First-principles data

- FeCo4 (space group #12): PET-OMat-S (machine-learned potential) bulk modulus 173 GPa
- MgZnGe2O6 (space group #146): rigid-ion Morse (force field) bulk modulus 189 GPa
- LiCuIn2Te4 (space group #82): PBEsol bulk modulus 37 GPa
- Ba4Si3GeO12 (space group #1): MACE-MPA-0 (machine-learned potential) bulk modulus 52 GPa
- Mg2CdC3N6 (space group #12): PBEsol bulk modulus 101 GPa
- YInGa2Al2N6 (space group Cm): SevenNet-0 (machine-learned potential) bulk modulus 148 GPa
- TaNbN2 (space group #26): PET-OMat-S (machine-learned potential) bulk modulus 214 GPa
- FeCoNi2 (space group #25): PET-OMat-S (machine-learned potential) bulk modulus 184 GPa
- Y2PN (space group P4/mmm): r2SCAN bulk modulus 111 GPa
- In3Ga2AlN6 (space group #8): GFN1-xTB (tight binding) bulk modulus 87 GPa
- In4PSb2As (space group #6): PBEsol bulk modulus 50 GPa
- GaAlNP (space group Pmn21): r2SCAN bulk modulus 120 GPa